| Compound | Method | Remark | Enthalpic barrier at 298 K from infinitely separated reactants along the singlet reaction path [kJ/mol] |
|---|---|---|---|
| gas-phase ligand exchange between Sn(CH₃)₄ and GeH₄ to form SnH(CH₃)₃ and GeH₃CH₃ | CCSD(T)//ωB97X-D3(BJ) | not checked against measurements; its basis overbinds saddles with such heavy atoms, so the barrier is probably too low | 281.2 |